First-principles data

| Formula | Symmetry | Case | Functional | Remark | Result |
|---|---|---|---|---|---|
| zinc-blende GaAs | - | (Be_Ga–V_As) defect complex, charge +1, spin 1/2, about Cs symmetry, nucleus: Ga with 4 As at 2.45 to 2.47 Å, 4.04 Å from the atom with the most spin | HSE06 | this charge is never the stable one; the isotropic part lacks core polarization | ⁶⁹Ga principal hyperfine coupling constant (smallest in magnitude) 61.0 MHz; gallium-69 hyperfine parameter along the principal axis of second-strongest coupling 62.4 MHz; largest-magnitude principal value of the ⁶⁹Ga hyperfine tensor 76.2 MHz |
| gaseous LaEt3 | - | name: triethyllanthanum | PBE0-D3(BJ)//ωB97X-D3(BJ) | not checked against measurements | vertical IE 7.16 eV; first adiabatic ionization energy 6.49 eV; adiabatic electron affinity 0.18 eV; vertical photodetachment energy of the anion 0.60 eV |
| WN | Pm-3m, cubic | Rh impurity, chemical potentials bounded by the elemental phases or spontaneous vacancy formation, competing compounds not considered | optB86b-vdW on r²SCAN geometries | not checked against measurements | Q_int (equilibrium, W-rich, from the most stable site) 4.96 eV; Q_int (equilibrium, N-rich, from the most stable site) 6.05 eV |
| C | Fd-3m, cubic | Ni_C, charge 0, spin 1, about C3v symmetry, nucleus: C with 4 C at 1.52 to 1.55 Å, 3.91 Å from the atom with the most spin, mean of 6 alike | r²SCAN on HSE06 geometries | - | site spin magnetisation (Voronoi-cell integration) 0.027 electrons |
| F-43m phase of GaSb with Te-for-Sb substitution at 6.25% of the Sb positions (doping level 1.1×10²¹ cm⁻³) | - | ordered neutral dopants, r2SCAN+rVV10 lattice parameters of the pristine host, spin-orbit coupling neglected | r2SCAN | not checked against measurements | ratio of free-electron concentration to dopant concentration 1 |
| hydroxylated β-Ga2O3(010) with 5.8 terminal and 5.8 bridging OH/nm² | - | reaction O-GaEt2* + O3 → O-GaEt(CH2CH2-OOOH)* (oxidant's insertion; following O-H* + GaEt3 → O-GaEt2* + C2H6; the grafted Ga is bonded to one O and one OH of the surface), periodic surface cell, 1.37 nm² | RPBE//r²SCAN+rVV10 | not checked against measurements; a higher saddle may lie on the way; a lower path may exist; an electron probably moves on adsorption; its electronic state is in doubt; one determinant describes ozone poorly; the surface has already gained unpaired spins | activation energy from the adsorbed state 0.80 eV |
| Mg3CdTe4 | P-43m, cubic | Ru_i, ordered alloy, under the most favorable growth conditions for the defect, Δμ_Ru = 0 eV relative to the elemental phase | r²SCAN+rVV10 with HSE06 band edges | a lower state may be missing; an unsure finite-size correction; not checked against measurements | formation energy (charge +4, Fermi level at VBM) 2.17 eV; formation energy (charge +3, Fermi level at VBM) 1.57 eV |
| Pd4 adsorbed on single-layer 1T-HfS2 | - | most stable structure located, not reacted with the substrate | r²SCAN+rVV10 | this method missed its lab check | energy gain per atom on clustering of isolated adatoms (positive if clustering is favourable) -0.26 eV; energy to remove one atom from the cluster as an isolated adatom -0.49 eV; mean adsorption energy per atom relative to free atoms (positive = exothermic) 3.41 eV |